Calculated properties

Task: estimate the r2SCAN+rVV10 result for the etch step (*Si)3CH + HCl(g) → (*Si)3CCl + H2(g) (HCl replacing H) on (000-1)-oriented 4H-SiC in which every outermost carbon atom carries one hydrogen atom (periodic slab with a lateral area of 0.98 nm²) (remark: on the hexagonally stacked one of this polytype's two terraces).
Answer: C-Cl distance at the transition state (a bond that the reaction forms) 3.29 Å, H-H distance at the transition state (a bond that the reaction forms) 0.79 Å, chlorine–hydrogen separation in the transition state for the bond that breaks 1.97 angstrom, carbon–hydrogen separation in the transition state for the bond that breaks 2.26 angstrom and transition-state imaginary frequency ν‡ (lower limit) 759 cm^-1